First-principles data

WC run on BaAlInPo4 in P422 (remark: doubtful: it includes the strain energy of another functional's geometry) finished: energy relative to the I222 order = 1.814 meV/atom